DFT results

formula; symmetry; theory; net magnetic moment [μB/atom]
Y2MgS4; I-4m2; r2SCAN+rVV10; 0.00
Mn2Co4Ga; Pmmn; r²SCAN; 1.63